rev-vdW-DF2//r²SCAN+rVV10 predicts that the reaction Cu* + Hacac(g) → Cu(acac)* + H* (on O) at a top Cu atom (originally bonded to 1 O) on clean (111) surface of Cu2O (1.24 nm² cell) (remark: not checked against measurements) has a ΔE_uptake of the ligand of -0.99 eV. HSE06-D3(BJ)//r²SCAN+rVV10 gives the reaction Zr(hfac)3* + F* + Hhfac(g) → Zr(hfac)4* + HF(g) at a top Zr atom (originally bonded to 6 F) on β-ZrF4(100) (1.54 nm² cell) (remark: not checked against measurements; a state may be metastable; crowded by its periodic images) a ΔE_uptake of the ligand of 0.98 eV. HSE06-D3(BJ)//r²SCAN+rVV10 gives the reaction HfI2* + Cl* + HI(g) → HfI3* + HCl(g) at a top Hf atom (originally bonded to 4 O and 3 Cl) on chlorinated monoclinic HfO2(-111), with 9.2 Cl per nm² (1.31 nm² cell) (remark: not checked against measurements; includes the strain of a crowded layer; may include a rearrangement of the surface) a ΔE_uptake of the ligand of -0.07 eV. HSE06-D3(BJ)//r²SCAN+rVV10 gives the reaction Al* + Hacnac(g) → Al(acnac)* + H* (on O) (acnac = 4-iminopent-2-en-2-olate) at a top Al atom (originally bonded to 3 O) on bare amorphous Al2O3 (1.11 nm² cell) (remark: not checked against measurements; one patch of a glass that a learned potential made) a ΔE_uptake of the ligand of -2.65 eV.